Computed values

When Al(C2H5)(hfac) adsorbed on Al-terminated θ-CuAl2(001) (hfac: hexafluoroacetylacetonate) is calculated with rev-vdW-DF2 (remark: this method missed its lab check), the ΔE_f (vs. Al(s), CH4(g), H2O(g), HF(g), H2(g)) is 6.98 eV.